Simulation summary

At the DD-r2SCAN level, the vacancy-vacancy pair (Vac(C)–Vac(Si)) in 4H-carborundum (hk configuration, Si(h) and C(k) sites, total magnetic moment 1 μ_B for q = +1 and 2 μ_B for q = 0) (remark: the spin is unsure; may be a broken-symmetry spin state; such values missed their lab check) shows an emission FWHM at 0 K for electron capture in charge state +1 of 0.34 eV and a spectral width of the emission at T = 0 K (h⁺ capture, initial q = 0) of 0.34 eV.